First-principles data

compound & symmetry & case & functional & density of states within about 0.4 eV of the Fermi level [states/eV per atom] \\
\hline
HfZrAg intermetallic & P4/nmm & O(i)^{0} defect, 24-atom simulation cell & HSE & 0.624 \\
silver aluminum telluride (AgAl2Te4) & P-42m & V(Ag)^{0} defect, 28-atom simulation cell & r²SCAN & 0.206 \\
GeNi4Si3 & Cmc21 & Al(Si) defect (next to 6 Ni and 2 Si), 8.33% Al-doped & GGA-PBEsol & 0.271 \\
Mg2Pd3Cu3 intermetallic & Pmmm & Li(Cu) defect (next to 4 Cu, 4 Mg and 4 Pd), 1 in every 12 substituted & r²SCAN & 0.239 \\